Simulation summary

1. Sc₂SiS (R3̄m): PET-OMAD-S (machine-learned potential) (remark: without LO-TO splitting) top zone-centre optical mode 381 cm-1